At the r2SCAN+rVV10 with HSE06 band edges level, fluorine substituting for tellurium (F(Te)) in Ag2CdSiTe4 in I-42m (under the most favorable growth conditions for the defect) (remark: further charges may be stable) shows an E_form at the VBM (q = +1) of 1.22 eV and an E_form at the VBM (q = -1) of 3.15 eV.
According to r2SCAN+rVV10 with HSE06 band edges, N on S's site in Ac3Si2S8I in C2/c (site 8f at 0.15 0.1 0.85, in the growth that favours it most) (remark: further charges may be stable) has an E_form at the VBM (q = 0) of 2.94 eV and an E_form at the VBM (q = -1) of 3.75 eV.
According to r2SCAN with HSE06 band edges, nitrogen substituting for oxygen (N(O)) in yavapaiite-type BaSn(PO4)2 (Wyckoff position 8j (0.02, 0.26, 0.31), chemical potential limit giving the lowest defect formation energy) has an E_form at the VBM (q = +2) of 1.74 eV, an E_form at the VBM (q = 0) of 2.67 eV and an E_form at the VBM (q = -1) of 5.35 eV.
According to r2SCAN with HSE06 band edges, Mg on Er's site in KErO2 in R-3m (in the growth that favours it most) has an E_form at the VBM (q = +1) of 1.23 eV, an E_form at the VBM (q = 0) of 1.36 eV and an E_form at the VBM (q = -1) of 2.58 eV.